Calculations on Nb on Mo's site beside N on S's site in free-standing monolayer 2H-MoS2 with r2SCAN+rVV10 (remark: not checked against measurements) yield a formation energy when neutral (from bcc Nb, N2 gas, bcc Mo and α-S) of 1.09 eV.

Calculations on H adatom on free-standing monolayer 2H-WS2 with rev-vdW-DF2 (remark: not checked against measurements) yield an E^f[D^0] with H2(g) as the reservoir of 1.88 eV.

Calculations on an adatom of Si on free-standing monolayer 2H-WSe2 with hybrid DFT (HSE06) (remark: not checked against measurements) yield a formation energy when neutral (from diamond-structure Si) of 3.68 eV.